{"formula": "trigonal Co4S3OCl4", "sg": "No. 156", "case": "lattice fixed to that of Ir4S3OCl4", "xc": "r2SCAN+rVV10", "largest single-site spin moment (m_max) [μB]": 2.023}
{"formula": "monoclinic Pt3TeS5", "sg": "No. 8", "case": "uniaxial strain ε = -3% along [010]", "xc": "r2SCAN+D3(BJ)", "remark": "without LO-TO splitting", "highest optical phonon frequency at Γ [1/cm]": 363}